Computed values

Compound & Space group & Theory & Lattice constant a [Å] & Lattice constant b [Å] & Lattice constant c [Å] & Density [g/cm³] & Mean distance to the nearest neighbour [Å] \\
\hline
TiCu$_{4}$Al & Cmmm, no. 65 & r²SCAN & 4.317 & 8.153 & 4.313 & 7.198 & 2.519 \\